With DFT-r2SCAN, we obtain for the complex formed by phosphorus incorporated on the silicon sublattice and a vacancy on the oxygen sublattice in hafnon (hafnium(IV) silicate) (q = -3, point group C1) a bond length P-O (at the defect) of 1.707 Å and a net spin moment of 0 μB. With HSE06 at r²SCAN's lattice, we obtain for the complex formed by phosphorus incorporated on the germanium sublattice and a vacancy on the oxygen sublattice in alpha-quartz germanium(IV) oxide (q = -1, point group C1) a bond length P-O (the shortest at the defect) of 1.474 Å.